Crystal	Symmetry	Case	Functional	Result
C<sub>4</sub>H<sub>12</sub>Br<sub>4</sub>FeP	F-43m	+2% biaxial strain parallel to (001), zero out-of-plane strain	r²SCAN+D3(BJ)	min. optical phonon freq. at Γ (imag. as negative) 35.10 1/cm
IrCuZnGa	I-4m2	-	PET-OMat-S (machine-learned potential)	min. optical phonon freq. at Γ (imag. as negative) 74.40 1/cm
Pt<sub>5</sub>Cu<sub>3</sub>	Cmmm	-	PBEsol	min. optical phonon freq. at Γ (imag. as negative) 60.75 1/cm
ScAgO<sub>2</sub>	P3m1	-	PBEsol	min. optical phonon freq. at Γ (imag. as negative) -52.78 1/cm; mean electronic dielectric constant ε<sub>∞</sub> 5.892; orientationally averaged refractive index in the long-wavelength limit 2.427
C12O12Ru4S4	I-43m	at 1.5 GPa	r²SCAN+rVV10	min. optical phonon freq. at Γ (imag. as negative) 79.04 1/cm
C6H8N2O2Te	P21/c	-	rVV10	min. optical phonon freq. at Γ (imag. as negative) 24.08 1/cm
Ge<sub>7</sub>S<sub>5</sub>Se<sub>2</sub>	C2/m	-	MACE-MPA-0 (machine-learned potential)	min. optical phonon freq. at Γ (imag. as negative) -83.38 1/cm
ordered BeGeP<sub>1.5</sub>Sb<sub>0.5</sub>	C2	-	PBEsol	min. optical phonon freq. at Γ (imag. as negative) 102.1 1/cm
BaLuMn<sub>2</sub>O<sub>6</sub>	P4/mmm	-	MACE-MPA-0 (machine-learned potential)	min. optical phonon freq. at Γ (imag. as negative) -156.7 1/cm
CoNiAg	P3m1	-	SevenNet-0 (machine-learned potential)	min. optical phonon freq. at Γ (imag. as negative) 65.89 1/cm
Ga<sub>7</sub>As<sub>5</sub>Sb<sub>2</sub>	R3m	-	PET-OMAD-S+D3(BJ) (machine-learned potential)	min. optical phonon freq. at Γ (imag. as negative) 28.87 1/cm
Rh<sub>2</sub>Cu<sub>7</sub>	Fmmm	-	SevenNet-l3i5 (machine-learned potential)	min. optical phonon freq. at Γ (imag. as negative) 96.29 1/cm
Na<sub>2</sub>N<sub>2</sub>F	C2/m	-	PET-MAD-S 1.6 (machine-learned potential)	min. optical phonon freq. at Γ (imag. as negative) 165.9 1/cm
RbCuAg<sub>2</sub>Se<sub>2</sub>	C2/m	-	PET-OMat-S (machine-learned potential)	min. optical phonon freq. at Γ (imag. as negative) 40.83 1/cm
MnIr3Al2	P-3m1	-	PBEsol	min. optical phonon freq. at Γ (imag. as negative) 132.5 1/cm
MgNb3Ir2NiIn2	Amm2	-	SevenNet-0 (machine-learned potential)	min. optical phonon freq. at Γ (imag. as negative) 46.28 1/cm
Ni<sub>3</sub>ZnO<sub>7</sub>	R-3	-	PET-MAD-S 1.6 (machine-learned potential)	min. optical phonon freq. at Γ (imag. as negative) 140.2 1/cm
Pt<sub>3</sub>Rh<sub>3</sub>Al<sub>2</sub>	Pmmm	-	PET-OMat-S (machine-learned potential)	min. optical phonon freq. at Γ (imag. as negative) 65.76 1/cm
Sc<sub>3</sub>Tl	Pm-3m	-	MACE-MPA-0 (machine-learned potential)	min. optical phonon freq. at Γ (imag. as negative) 100.4 1/cm
Pb<sub>3</sub>BeSSe<sub>3</sub>	Cm	-	PBEsol	min. optical phonon freq. at Γ (imag. as negative) 36.91 1/cm
Co<sub>2</sub>Cu<sub>3</sub>Au<sub>3</sub>	P2/m	-	MACE-MPA-0 (machine-learned potential)	min. optical phonon freq. at Γ (imag. as negative) -33.59 1/cm
Hf2TaVCr8	P-4m2	-	PBEsol	min. optical phonon freq. at Γ (imag. as negative) 117.2 1/cm
Ir<sub>2</sub>NiSn	P4/mmm	-	PBEsol	min. optical phonon freq. at Γ (imag. as negative) 93.17 1/cm
ordered ZnS<sub>0.25</sub>Se<sub>0.5</sub>Te<sub>0.25</sub>	Pmm2	P = 1 GPa	PBEsol	min. optical phonon freq. at Γ (imag. as negative) 56.46 1/cm